{"formula": "atomic N adsorbed on GaN(0001), with H on three in four of the top Ga atoms", "case": "coverage 0.95 per nm²", "xc": "ωB97M-V//r2SCAN+rVV10", "remark": "not checked against measurements; the slab has an unscreened polarization field; at best metastable, as a reacted form is lower in r2SCAN+rVV10; a bond of the surface opens", "adsorption energy (negative if bound) [eV]": -1.23, "adsorption energy (against half a free N2 molecule) [eV]": 3.78}
{"formula": "α-cristobalite SiO2(101) with 4.9 single silanols per nm²", "case": "band of the O-H stretch of hydrogen-bonded OH bonded to Si (one mode per cell) at the reacting site after the step O-HfCl3* + O → O-HfOCl2* + Cl (earlier: HfCl4 binds at O-H and loses Cl as HCl), 1.6 nm² cell", "xc": "r2SCAN+rVV10", "remark": "the product may have lower forms", "mean length of the stretching bonds [Å]": 0.981, "Cartesian force constant between the bond's two atoms (along the bond) [eV/Å²]": 40.1, "hydrogen-bond length from H to O [Å]": 1.72}
{"formula": "reaction Al(C2H5)3* → Al(C2H5)2* + C2H5* on Al/Ni-terminated NiAl(110) precovered with 2.4 dmap per nm²", "case": "1.64 nm² cell, dmap: 1-dimethylamino-2-propoxide", "xc": "harmonic transition-state theory on r2SCAN+rVV10//rev-vdW-DF2", "remark": "the same calculation in rev-vdW-DF2 missed its lab check on clean surfaces' barriers; the layer has a lower arrangement that the search missed; the saddle has no imaginary mode on a rigid slab; any barrier to entering the layer is left out; may be too fast, as any rise to the separated fragments isn't counted", "log10 of the reaction probability per collision from the gas (300 °C, if the layer doesn't block it)": -9.4}
{"formula": "Si", "sg": "Fd-3m", "case": "interstitial Na at the perfect 60° dislocation, Burgers vector 1/2⟨110⟩, line along ⟨110⟩, glide plane (111), core structure: glide set, with a 5/7 ring and its core atoms paired along the line, one defect per 15.4 Å of line", "xc": "dielectric-dependent r2SCAN hybrid on r2SCAN geometries", "remark": "the same calculation in r2SCAN missed its lab check", "binding energy to the dislocation (positive if they attract, charge +1) [eV]": 1.95}
{"formula": "4H-silicon carbide", "sg": "No. 186", "case": "complex of C-site N and N at an interstitial site, on the quasi-cubic site of C, net spin 0 μB at charge +2 and 1 μB at charge +1", "xc": "HSE06", "remark": "the pair isn't bound at some charges; such values missed their lab check", "emission width at 0 K (electron capture at charge +2) [eV]": 0.47}
{"formula": "wet chemical oxidation of the Si-Ge bond in SiGe (cluster model SiH2(OH)-GeH3) by ClO⁻ in water", "case": "3 further explicit waters, etchant at 1 mol/L, one-step oxidation", "xc": "ωB97M-V/SMD//B3LYP-D4", "remark": "this method missed its lab check; the change with temperature is unreliable; only the oxidant's O transfer was searched, and its Cl transfer may be much faster; ωB97M-V's barriers for Ge and SiGe are far above those from measured etch rates", "Gibbs energy barrier at 80 °C (largest rise from the reactants or any minimum reached first) [kJ/mol]": 44.5, "log10 of the Eyring rate per bond in s⁻¹ (80 °C, 1 mol/L of etchant)": 6.3}
{"formula": "sapphire (alumina)", "case": "complex of Al-site Y and Al-site Zn, charge +1, spin 1, about C1 symmetry, nucleus: O with 4 Al at 1.86 to 2.00 Å, 4.7 Å from the atom with the most spin", "xc": "PBEsol on HSE06 geometries", "isotropic ¹⁷O hyperfine coupling a [MHz]": -3.58, "axial ¹⁷O hyperfine coupling b (A∥ = a + 2b) [MHz]": -7.82, "quadrupole coupling eQVzz/h of ¹⁷O [MHz]": 1.09, "net spin on the atom (in its Voronoi cell) [electrons]": 0.095}
{"formula": "NbAl3 (niobium trialuminide)", "sg": "No. 139", "case": "Sc diffusion by exchange with a vacancy, on Al's site, paired with a vacancy of Al", "xc": "PBEsol on r2SCAN geometries", "remark": "not checked against measurements", "solute-vacancy binding energy (positive if they attract) [eV]": 0.01}
{"formula": "amorphous mixed oxide of indium, gallium and zinc in the atomic proportions 3:2:1", "case": "Zn atom (bonded to 3 O and 1 H; to 4 O without the defect; 1.82 Å from the defect) at an O vacancy holding two H (charge +2; as one H on metal and a hydroxyl; the missing O was bonded to 2 In, 1 Ga and 1 Zn; nearest metals Zn at 1.8 Å, Ga at 1.9 Å, In at 2.8 Å, In at 2.8 Å and In at 3.2 Å)", "xc": "r2SCAN", "remark": "not checked against measurements; a learned potential made the glass; without the cell's charged background, about 0.2 eV higher per unit of positive charge; with the core hole its sign may differ", "initial-state Zn 1s binding-energy shift (relative to its element's mean in the defect-free film) [eV]": 1.01, "initial-state Zn 1s binding-energy shift (relative to the same atom without the defect) [eV]": 0.87}
{"formula": "fluorinated hexagonal (wurtzite) ZnO(10-10) with a surface F density of 11.9 nm⁻²", "case": "Ga atom (in C2H6Ga; bonded to 2 C, and to F and O of the surface) of reacted GaMe3 (split into C2H6Ga (on F and O) and CH3 (on Zn)), coverage 0.75 per nm²", "xc": "r2SCAN ΔSCF on r2SCAN+rVV10 geometries", "remark": "not checked against measurements; the surface is metastable, as it has a lower form; other products may be lower", "core-level Ga 2p3/2 binding-energy shift (relative to Ga bonded to 3 C in gaseous GaMe3) [eV]": 0.40, "initial-state part of the Ga 2p3/2 shift (relative to Ga bonded to 3 C in gaseous GaMe3) [eV]": 1.33, "final-state (screening) part of the Ga 2p3/2 shift (relative to Ga bonded to 3 C in gaseous GaMe3) [eV]": -0.93}
{"formula": "gaseous La(SiMe3)Cl2", "case": "name: dichloro(trimethylsilyl)lanthanum", "xc": "binary-encounter-Bethe (BEB) theory on G0W0 levels//ωB97X-D3(BJ)", "remark": "not checked against measurements", "total electron-impact ionization cross section at 50 eV [Å²]": 25.8, "total electron-impact ionization cross section at 70 eV [Å²]": 26.4, "total electron-impact ionization cross section at 100 eV [Å²]": 25.0, "total electron-impact ionization cross section at 200 eV [Å²]": 19.0, "total electron-impact ionization cross section at 500 eV [Å²]": 10.8, "total electron-impact ionization cross section at 1000 eV [Å²]": 6.43}
{"formula": "oxidative addition IrH(CO)3(g) + CH3CH2I(g) → IrH(C2H5)I(CO)3(g)", "xc": "r2SCAN-D4//ωB97X-D3(BJ)", "remark": "the same calculation in ωB97M-V missed its lab check on activation energies; backside and radical paths weren't searched", "activation enthalpy at 298 K (from separated reactants, singlet path) [kJ/mol]": 86.1}
{"formula": "gaseous CrF5", "case": "name: chromium pentafluoride", "xc": "G0W0@ωB97X-D3(BJ)//ωB97X-D3(BJ)", "remark": "not checked against measurements", "binding energy of occupied level 1 (counted from the highest, with levels of like energy grouped) [eV]": 13.3, "binding energy of occupied level 2 (counted from the highest, with levels of like energy grouped) [eV]": 14.9, "binding energy of occupied level 3 (counted from the highest, with levels of like energy grouped) [eV]": 15.2, "binding energy of occupied level 4 (counted from the highest, with levels of like energy grouped) [eV]": 15.2, "binding energy of occupied level 5 (counted from the highest, with levels of like energy grouped) [eV]": 15.5, "binding energy of occupied level 6 (counted from the highest, with levels of like energy grouped) [eV]": 16.3}
{"formula": "cadmium-doped InSb (F-43m) with a dopant concentration of 9.0×10²⁰ atoms/cm³ (6.25% of the indium replaced)", "case": "periodic array of neutral dopants, at the undoped r2SCAN+rVV10 lattice, no spin-orbit coupling", "xc": "r2SCAN", "remark": "the same calculation in HSE06 missed its lab check", "calculated change in the band gap (undoped host with as many holes in jellium) [eV]": 0.008, "rise of the absorption edge (undoped host with as many holes in jellium) [eV]": 0.621, "optical effective mass (undoped host with as many holes in jellium) [m_e]": 0.404, "unscreened plasma energy (undoped host with as many holes in jellium) [eV]": 1.75}
{"formula": "bixbyite In2O3", "sg": "Ia-3", "case": "interstitial F", "xc": "r2SCAN", "remark": "the guest may have taken a host atom's site", "Bader charge of the F atom (defect charge +1) [e]": -0.81}
{"formula": "amorphous mixed oxide of indium, gallium and zinc in the atomic proportions 2:1:3", "case": "Zn atom (bonded to 4 O; 3.91 Å from the defect) at an O vacancy with one H 2.6 Å away (charge -1; as H on metal; the missing O was bonded to 3 In and 1 Zn; the metals nearest to the vacant site are In at 1.8 Å, Zn at 2.3 Å, In at 2.3 Å, In at 2.6 Å and Zn at 2.8 Å)", "xc": "r2SCAN", "remark": "not checked against measurements; a learned potential made the glass; it may ionize in a larger cell; metals trap two of the electrons, and in HSE06 such forms are almost never as stable as charge +1; without the cell's charged background, about 0.2 eV higher per unit of positive charge; with the core hole its sign may differ", "initial-state Zn 1s binding-energy shift (relative to its element's mean in the defect-free film) [eV]": -0.17, "initial-state Zn 1s binding-energy shift (relative to the same atom without the defect) [eV]": -0.08}